DFT results

BSb, neutral boron vacancy (V(B)) in a sheet, 32-atom supercell by HSEsol (remark: doubtful: the k-mesh, or the interpolation on it, may be too coarse) -> total magnetization of the cell 3 μ_B, largest single-site spin moment (m_max) 0.337 μ_B
Mg₂Cd₂ZnTe₅ (Cm, monoclinic), neutral cadmium vacancy (V(Cd)) (site 1 of 2), 30-atom supercell by PBEsol+D3 (remark: doubtful: the moment doesn't fit the electron count, so bands are partly filled on this k-mesh) -> total magnetization of the cell 0.935 μ_B, largest single-site spin moment (m_max) 0.410 μ_B
TlI (I4/mmm), Cd substituting for Tl, under +1% of biaxial strain in the (001) plane, 1 in 16 by PBE (remark: doubtful) -> total magnetization of the cell 0.500 μ_B, largest single-site spin moment (m_max) 0.200 μ_B
Ru4GeSi3 (R3), Mn substituting for Ru (next to 1 Ge, 6 Ru and 6 Si), 25% Mn by r2SCAN (remark: doubtful: the moment doesn't fit the electron count, so bands are partly filled on this k-mesh) -> total magnetization of the cell 3.35 μ_B, largest single-site spin moment (m_max) 3.036 μ_B
H4FeO2Cl2 (C2/m), neutral Fe vacancy, 36-atom cell by PBEsol+U -> total magnetization of the cell 14 μ_B, largest single-site spin moment (m_max) 4.268 μ_B
Mg2Cd3Hg3Se8 (P222), neutral Hg vacancy (site 1 of 2), 32-atom cell by r2SCAN (remark: doubtful: the moment doesn't fit the electron count, so bands are partly filled on this k-mesh) -> total magnetization of the cell 1.104 μ_B, largest single-site spin moment (m_max) 0.144 μ_B
GaAlN2 (P3m1), Zn substituting for Al, 11.1% Zn by PW91 (remark: doubtful: a missing or small moment may come from starting with too little spin, or none) -> total magnetization of the cell 0.000 μ_B, largest single-site spin moment (m_max) 0.000 μ_B
ScIn2Al3N6 (P3m1), Zn substituting for In (site 1 of 2), 1 in 6 by PBEsol (remark: doubtful) -> total magnetization of the cell 0.118 μ_B, largest single-site spin moment (m_max) 0.022 μ_B